DFT results

When EuPt₄Ag [F4̄3m] is calculated with r2SCAN, the net magnetic moment is 1.14 μB/atom.
We ran r2SCAN+rVV10 on Tl5Pb3Cl12 [P-62m] and found that its formation energy is -1.25 eV/atom.
When ZrMnP [Pnma] is calculated with r2SCAN, the electrons per atom (filled shells, Zr 4d) is 3.3, the band centre from the Fermi level (filled shells, Zr 4d) is -2.91 eV, the electrons per atom (filled shells, Mn 3d) is 5.9, the band centre from the Fermi level (filled shells, Mn 3d) is -2.31 eV, the electrons per atom (filled shells, P 3p) is 3.8 and the band centre from the Fermi level (filled shells, P 3p) is -4.89 eV.
When Ca₅Sn [Cmmm] is calculated with r2SCAN, the colour CIELAB (L*) is 76, the colour CIELAB (a*) is -3, the colour CIELAB (b*) is 6 and the colour CIELAB (C*) is 6.
When Ca₃In₂Ga₉ [Immm] is calculated with r2SCAN, the resistivity times mean free path along worst axis is 19.4 ×10⁻¹⁶ Ω m².
We ran r2SCAN+rVV10 on Li₃RaSb₂ [C2/m] and found that its electrons per atom (filled shells, Sb 5s) is 1.7, its band centre from the valence band top (filled shells, Sb 5s) is -8.58 eV, its electrons per atom (filled shells, Sb 5p) is 4.6 and its band centre from the valence band top (filled shells, Sb 5p) is -1.76 eV.
We ran r2SCAN on Zr₆RuSe₂ [P6̄2m] and found that its unscreened plasma energy of free electrons is 3.51 eV, its least unscreened plasma energy over polarisations is 2.30 eV, its lowest plasmon is 19.02 eV, its plasmonic quality −ε1/ε2 at 633 nm is 0.15, its sunlight absorbed by an opaque piece is 39 % and its daylight through a 10 nm film is 20 %.
When La₂Rh₄GaSi₃ [P4̄m2] is calculated with r2SCAN, the states at the Fermi level per eV per atom of its element (La 5d) is 0.80, the states at the Fermi level per eV per atom of its element (La 4f) is 0.090, the states at the Fermi level per eV per atom of its element (Rh 4d) is 0.46, the states at the Fermi level per eV per atom of its element (Ga 4s) is 0.044, the states at the Fermi level per eV per atom of its element (Ga 4p) is 0.58 and the states at the Fermi level per eV per atom of its element (Si 3p) is 0.46.
We ran r2SCAN on V₄GaSiC₂ [P6̄m2] and found that its interband ε2 (0.5 eV) is 70, its interband ε2 (0.75 eV) is 32, its interband ε2 (1 eV) is 24, its interband ε2 (1.25 eV) is 37, its interband ε2 (1.5 eV) is 24 and its interband ε2 (2 eV) is 17.
When Ti₆C₄Sb [Cmcm] is calculated with r2SCAN, the electrons per atom (filled shells, Sb 5p) is 3.7 and the band centre from the Fermi level (filled shells, Sb 5p) is -4.06 eV.
When Sc₆Ni₅Pd [Cmmm] is calculated with r2SCAN, the wavelength (dip in reflectance) is 520 nm and the reflectance (dip in reflectance) is 33 %.
When WTe₃O₁₂ [P2] is calculated with r2SCAN shifted to the HSE06 gap, the refractive index at 589 nm (nearly perpendicular to the bc plane) is 2.01, the refractive index at 589 nm (along b) is 2.07 and the refractive index at 589 nm (at 5° from c) is 2.09.
When Cu₂ZrTeSe₂ [C2/m] is calculated with r2SCAN, the elastic constant (C46) is 2.0 GPa.
When Ca3Au4Sn4 [Immm] is calculated with r2SCAN, the interband ε2 (0.5 eV) is 79, the interband ε2 (0.75 eV) is 59, the interband ε2 (1 eV) is 47, the interband ε2 (1.25 eV) is 34, the interband ε2 (1.5 eV) is 25 and the interband ε2 (2 eV) is 15.
We ran r2SCAN on La3RhSn2 [Pnma] and found that its plasma frequency is 0.75 eV, its rms Fermi velocity is 2.29 ×10⁵ m/s, its resistivity times mean free path is 212 ×10⁻¹⁶ Ω m², its lowest plasma frequency is 0.46 eV, its highest plasma frequency is 1.00 eV and its resistivity times mean free path along best axis is 131 ×10⁻¹⁶ Ω m².
We ran r2SCAN on SrMg₄Si₂ [P4₂/mnm] and found that its quadrupole coupling size (Mg) is 3.58 MHz, its highest NQR line (Mg) is 0.987 MHz, its field gradient Vzz (Si) is 2.18 ×10²¹ V/m² and its field gradient's asymmetry (Si) is 0.28.